Co3FeAl4 (P4/mmm, #123) was studied in TASK, where its magnetic moment per atom equals 0.11 μ_B/atom.